Calculated properties

Crystal  Symmetry  Case  Theory  Remark  Result
Mg at the position of one Al atom in amorphous Al$_{2}$O$_{3}$ between Ru(0001) electrodes  -  2.4 Å from the electrode's outer plane at interface 1, at a site bonded to 3 O + 2 Ru, 10.5×10¹³ per cm²  DFT (r2SCAN)  one site in one model; not checked against measurements  formation energy at the electrode's Fermi level (against hcp Mg and fcc Al) 0.76 eV
clean MgO(100) slab  -  C atom (bonded to 2 H, O and C) of intact adsorbed EtOH, coverage 0.71 per nm²  HSE06 ΔSCF on r2SCAN+rVV10 geometries  not checked against measurements  core-level C 1s binding-energy shift (relative to C bonded to 2 H, O and C in gaseous EtOH) -0.99 eV
amorphous In-Ga mixed oxide with a molar In-to-Ga ratio of 2:1  -  Ga atom (bonded to 4 O; 2.69 Å from the defect) at interstitial H (charge -1; as H on metal; nearest metals In at 1.9 Å, In at 2.0 Å, In at 2.4 Å, Ga at 2.7 Å and Ga at 3.2 Å)  DFT (r2SCAN)  such values missed their lab check; a learned potential made the glass; usually not the lowest form at this charge  ⁷¹Ga quadrupole coupling constant (C_Q) 21.5 MHz; electric field gradient asymmetry parameter 0.31
the aqueous reaction H14F2Si10 (SMILES F[Si]1(F)[SiH]2[SiH2][SiH]3[SiH2][SiH]([SiH2]2)[SiH2][SiH]1[SiH2]3) + H2O → H16F2OSi10 (SMILES O[Si](F)(F)[SiH]1[SiH2][SiH]2[SiH2][SiH2][SiH2][SiH]([SiH2]2)[SiH2]1)  -  undissociated molecules at 1 mol/L in pure water, no explicit solvent  LC-ωPBE-D3(BJ)/SMD//B3LYP-D4  checked against only a few measurements  Gibbs free energy change for the reaction at 25 °C -68.6 kJ mol⁻¹
hydroxylated monoclinic HfO$_{2}$(001) surface bearing 7.6 bridging OH/nm²  -  etch step *Hf + *OH + HF(g) → *Hf-F + H2O(g) (HF turning OH into H2O), 1.06 nm² cell  transition-state theory on rev-vdW-DF2//r2SCAN+rVV10  not checked against measurements; the barrier may be largely the molecule's release from another site; the products lie above the transition state  log10(rate/s⁻¹) per free site, from the gas at 1 Torr and 600 °C 4.2; log10 of the first-order rate constant in s⁻¹ for reaction of the adsorbed reactant at 25 °C 8.1; log10 of the first-order rate constant in s⁻¹ for reaction of the adsorbed reactant at 250 °C 10.1; log10 of the first-order rate constant in s⁻¹ for reaction of the adsorbed reactant at 600 °C 11.1
yttrium-doped wurtzite Al$_{0.75}$Sc$_{0.25}$N (8.33% of cation sites)  -  (0001) film at -2% biaxial strain, one quasi-random Al32Sc12Y4N48 cell  DFT-LDA  not checked against measurements  c-axis longitudinal acoustic velocity with piezoelectric stiffening 8.76 km s⁻¹
missing oxygen atom in the amorphous Ga$_{2}$O$_{3}$ network  -  180-atom sample no. 3  DFT (r2SCAN)  a learned potential made the glass; not checked against measurements  long-range migration enthalpy E$_{m}$ from the ground-state site, q = +2 1.50 eV
corundum (Al$_{2}$O$_{3}$)  -  C$_{i}$ center, charge +3, spin 1/2, about C1 symmetry, nucleus: O with 4 Al at 1.86 to 1.98 Å, 2.44 Å from the atom with the most spin  PBEsol on HSE06 geometries  a lower, rearranged state exists  isotropic hyperfine parameter a for ¹⁷O -13.4 MHz; A$_{dip}$(¹⁷O) (A∥ = A$_{iso}$ + 2A_dip) -7.28 MHz; ¹⁷O nuclear quadrupole coupling e²Qq/h 2.40 MHz; integrated spin magnetization in the atom's Voronoi volume 0.044 electrons
reaction Ta(N(CH3)2)2(NH)* → Ta(N(CH3)2)2N* + H* on N-terminated ε-TaN(10-11)  -  -  rev-vdW-DF2  this method puts whole depositions too far uphill  reaction energy at infinite separation of the adsorbed species -0.82 eV
aqueous conversion of [VO(C2H5NO2)(OH)2(H2O)2]⁺ (distorted octahedral, singlet, ligand bound by 1 carboxyl O, protonated at amine N) to [VO2(C2H5NO2)(H2O)2]⁺ (trigonal bipyramidal, singlet, ligand bound by 1 carboxyl O, protonated at amine N)  -  balanced by liquid water; ligand, in any protonation state: glycinate  ωB97M-V/SMD//B3LYP-D4 with no outer waters  not checked against measurements  standard free energy change ΔG° at 25 °C -7.5 kJ mol⁻¹
aqueous-phase hydrolysis of the Mo-O linkage by water in the MoO$_{2}$(OH)-OMoO$_{2}$OH cluster representing MoO$_{3}$  -  3 further explicit waters, in pure water, hydrolysis  r2SCAN-D4/SMD//B3LYP-D4  this method missed its lab check; in ωB97M-V/SMD it lies below a neighboring minimum, so is no barrier from that side; includes the metal's uptake of water; the metal may hold too few waters; forms with a further bridge, which can be much lower, were left out  transition-state Gibbs energy with respect to the separated reactants (Mo–O scission, 25 °C) 2.9 kJ mol⁻¹
potassium adatom on free-standing single-layer phosphorene  -  -  hybrid DFT (HSE06)  depends on the cell's size; not checked against measurements  binding energy of the free neutral atom to the sheet (positive if bound) 1.52 eV
Al(CH$_{3}$)(ads) on CoAl(110), mixed Al–Co termination  -  0.91 nm² cell  optB88-vdW//rev-vdW-DF2  not checked against measurements; a forced packing, past saturation  average formation energy per adsorbate at a coverage of 9.9 nm⁻², relative to bulk Al and gas-phase CH$_{4}$ and H$_{2}$ -0.46 eV
(0001) face of beta-Si$_{3}$N$_{4}$ carrying 6.0 NH$_{2}$ sites and 6.0 NH sites per nm²  -  band of the bend of NH bonded to two Si (mixed with the antisymmetric Si-N stretch of NH bonded to two Si; one mode per cell) at the reacting site after the step N-H* + Hf(NEtMe)4 → N-Hf(NEtMe)3* + HNEtMe, 1.5 nm² cell  rev-vdW-DF2  such values missed their lab check in r2SCAN+rVV10; the product may have lower forms  harmonic vibrational frequency 1128 cm⁻¹
bare TiN(100)  -  Hf atom (bonded to 4 O, and to N of the surface) of intact adsorbed Hf(OMe)4, coverage 0.86 per nm²  r2SCAN on r2SCAN+rVV10 geometries  -  ground-state Bader charge of Hf 2.37 e; Bader charge of Hf with the core hole (hole charge included) 2.20 e; ΔN$_{Bader}$ of the adsorbate (core-hole state minus ground state, overestimates charge transfer) 1.03
*CH$_{3}$CH$_{2}$CHC → *CH$_{3}$CHCHC + *H over W(110)  -  -  optB88-vdW//rev-vdW-DF2  the same calculation in rev-vdW-DF2 missed its lab check  activation energy from the adsorbed reactant 0.39 eV
anatase TiO$_{2}$(001) hydroxylated to 4.7 terminal OH per nm²  -  etch step *Ti + *OH + HF(g) + NH3(g) → *Ti-F + H2O(g) + NH3(g) (HF turning OH into H2O, with NH3 as the proton's relay), 1.28 nm² cell  r2SCAN+rVV10  not checked against measurements; a barrierless path may exist; a higher saddle may lie on the way; the product is barely a minimum; the saddle covers only a later part of the step; the saddle covers only part of the step  reverse barrier from the adsorbed products 0.01 eV
Al$_{3}$Ni$_{5}$  No. 65  oxygen displaced off-center from the nickel lattice site, the 4h Ni site, with the a axis shorter than b  RPBE + defect scattering theory  not checked against measurements  orientationally averaged specific residual resistivity (dilute limit) 29.4 μΩ cm per at.%
OH-terminated disordered RuO$_{2}$ layer on Ru(0001) at 3.8 OH/nm², modelling native ruthenium oxide  -  reaction O-H* + SiMe3(NMe2) → O-SiMe3* + HNMe2 (SiMe3(NMe2) = (dimethylamino)trimethylsilane), 1.57 nm² cell  r2SCAN+rVV10  not checked against measurements; one patch of a glass that a learned potential made; other bonds change too  ΔE, separated reactants → adsorbed products -2.49 eV; reaction energy between isolated reactants and isolated products -0.90 eV; E$_{des}$ of the gaseous product 1.59 eV
gas-phase dissociation C6F12O⁺ → i-C3F7 + CF3CF2CO⁺  -  parent molecule: perfluoro(2-methyl-3-pentanone)  ωB97M-V//ωB97X-D3(BJ)  not checked against measurements  reaction energy for dissociation at 0 K 0.71 eV
amorphous Ga-Zn mixed oxide with a molar Ga-to-Zn ratio of 2:1  -  O atom (neighbours Ga at 1.87 Å (which has 4 O), Zn at 2.00 Å (5 O), Zn at 2.00 Å (3 O), Ga at 2.33 Å (5 O); H at 2.22 Å; 2.22 Å from the defect) at an O vacancy holding one H (charge -1; as H on metal; the missing O was bonded to 2 Ga and 1 Zn; nearest metals Ga at 1.3 Å, Ga at 2.0 Å, Zn at 2.1 Å, Ga at 3.1 Å and Ga at 3.3 Å)  LAK on r2SCAN geometries  such values missed their lab check; a learned potential made the glass; metals trap two of the electrons, and in HSE06 such forms are almost never as stable as charge +1  nuclear quadrupole coupling constant C_Q of ¹⁷O 4.52 MHz; electric field gradient asymmetry parameter 0.51
Si–O bond cleavage in Si(OSiH$_{3}$)$_{2}$F-OSiH$_{3}$ (SiO$_{2}$ cluster model) by HF with H$_{3}$PO$_{4}$ in aqueous solution  -  3 further explicit waters, etchant at 1 mol/L, its parts already together, an alternative to the lowest path found, associative path  ωB97M-V/C-PCM//B3LYP-D4  this method missed its lab check  Gibbs free energy of activation ΔG‡ at 25 °C for the greatest climb from the reactants or any previously reached minimum 71.3 kJ mol⁻¹
cyclo[C(CCH2)CHCHCHCH] adsorbed on Ni-terminated δ-Ni2Si(100) (axes b < a < c)  -  -  detailed balance with unit sticking on rev-vdW-DF2  this method missed its lab check on binding energies  desorption rate constant at 200 °C, log10(k/s⁻¹) -12.3; desorption rate constant at 300 °C, log10(k/s⁻¹) -6.8; desorption rate constant at 400 °C, log10(k/s⁻¹) -3.0
Ru(0001)-(2×2) with 0.25 ML of O in hcp sites  -  C atom (bonded to 3 F and C; one of 2 alike) of intact adsorbed hexafluoroacetylacetone (enol), coverage 0.99 per nm²  r2SCAN ΔSCF on r2SCAN+rVV10 geometries  not checked against measurements  core-level C 1s binding-energy shift (relative to C bonded to 3 F and C in gaseous Hhfac, 1.32, 1.34, 1.35 and 1.54 Å from its heavy neighbours, after adding the adsorbate-free surface's work function) -2.31 eV; initial-state part of the C 1s shift (relative to C bonded to 3 F and C in gaseous Hhfac, 1.32, 1.34, 1.35 and 1.54 Å from its heavy neighbours, after adding the adsorbate-free surface's work function) 0.03 eV; final-state (screening) part of the C 1s shift (relative to C bonded to 3 F and C in gaseous Hhfac, 1.32, 1.34, 1.35 and 1.54 Å from its heavy neighbours, after adding the adsorbate-free surface's work function) -2.34 eV
amorphous SiO2 with 4.1 OH per nm², carrying the product of O-H* + Mo(PhEt)2 → O-Mo(PhEt)(PhEt·H)*  -  H2 adsorbed, 1.45 nm² cell  transition-state theory on rev-vdW-DF2//r2SCAN+rVV10  not checked against measurements; one patch of a glass that a learned potential made; the precursor's own reaction is doubtful; the slab has a lower form  base-10 logarithm of the rate constant for desorption of the intact molecule in s⁻¹ at 250 °C 13.0; base-10 logarithm of the rate constant for desorption of the intact molecule in s⁻¹ at 350 °C 12.9; base-10 logarithm of the rate constant for desorption of the intact molecule in s⁻¹ at 450 °C 12.9
2H-WS$_{2}$  -  Li$_{W}$ center, in the growth that favours it most, with chemical potentials relative to the elements of -2.27 eV for Li and -2.74 eV for W  r2SCAN+rVV10 with HSE06 band edges  an unsure finite-size correction; not checked against measurements  formation energy at the VBM for charge state -3 6.45 eV
Ge (Fd-3m) with Sb on 1.85% of the Ge sites (8.1×10²⁰ cm⁻³)  -  periodic array of neutral dopants, at the undoped r2SCAN lattice, no spin-orbit coupling, conduction band edge taken at L  TASK on r2SCAN geometries  not checked against measurements  Fermi velocity relative to that of the undoped band, corrected for supercell zone folding 1; unfolded spectral weight at the Fermi level 98 %; Sb character of the band at the Fermi surface 4.6 %; percentage contribution of the replaced atom to the undoped band at the Fermi level 1.9 %
the aqueous cleavage of the Y-O bond of Y(OH)2(H2O)-OY(OH)2(H2O) (a cluster model of Y2O3) by OH⁻  -  3 further explicit waters, etchant at 1 mol/L, hydrolysis  ωB97M-V/C-PCM//B3LYP-D4  this method missed its lab check; the change with temperature is unreliable; the metal has fewer neighbors than in many solids, so may react far more easily than its film; the metal may hold too few waters; ωB97M-V's barriers on metals are below measured ones; forms with a further bridge, which can be much lower, were left out  base-10 logarithm of the per-bond Eyring rate in s⁻¹ at 80 °C and an etchant concentration of 1 mol L⁻¹ 5.4
RhCp(CO)2 adsorbed on Si-terminated MnP-type RhSi(011) (axes b < a < c)  -  -  RPBE//rev-vdW-DF2  the same calculation in rev-vdW-DF2 missed its lab check; some starts fell apart, so it may be short-lived  chemisorption or physisorption energy (negative if bound) -0.45 eV; E$_{f}$ (vs. Rh(s), CH$_{4}$(g), H$_{2}$O(g), H$_{2}$(g)) 10.13 eV
gas-phase reaction TaCl2 → TaCl + Cl  -  -  a collision-limit estimate on ωB97M-V//PBE0-D3(BJ)  not checked against measurements; unsure, as CCSD(T) disagrees; a ground state's spin is unsure; spin-orbit coupling is treated only roughly; the program warned about an electronic state  log10 of an upper bound on the high-pressure rate constant in s⁻¹ at 200 °C -39.9; log10 of an upper bound on the high-pressure rate constant in s⁻¹ at 300 °C -30.1; log10 of an upper bound on the high-pressure rate constant in s⁻¹ at 400 °C -23.2
YCu2Si2  I4/mmm  (101) top surface, current in that plane and perpendicular to [010], single crystal with fully diffuse surfaces  r2SCAN + a Boltzmann size-effect model  not checked against measurements; its bulk resistivity comes from a calculation that missed its lab check  295 K resistivity of a 5 nm-thick film 22.2 μΩ·cm; 295 K resistivity of a 10 nm-thick film 16.3 μΩ·cm; 295 K resistivity of a 20 nm-thick film 13.1 μΩ·cm
gaseous ZnMeCl  -  name: chloro(methyl)zinc  ωB97M-V//ωB97X-D3(BJ)  -  weight of Zn-centered 4s orbitals in the relaxed anion's excess-electron orbital 47 %; weight of C-centered 2p orbitals in the relaxed anion's excess-electron orbital 13 %; weight of Cl-centered 3p orbitals in the relaxed anion's excess-electron orbital 7 %; weight of C-centered 2s orbitals in the relaxed anion's excess-electron orbital 5 %; excess-electron orbital weight outside the occupied free-atom shells (relaxed anion) 27 %; r.m.s. radius of the attached electron's orbital in the geometry-optimised anion 2.3 angstrom